First-principles data

Compound; Space group; Functional; Elastic tensor component C13 [GPa]; Elastic tensor component C33 [GPa]; Elastic tensor component C44 [GPa]; Poisson's ratio (Voigt–Reuss–Hill average); Speed of sound (longitudinal, polycrystalline) [km/s]; Polycrystalline shear wave velocity [km/s]
Sc2GaAlN4; P4/mmm; PBEsol; 131.7; 374.2; 175.0; 0.206; 9.328; 5.676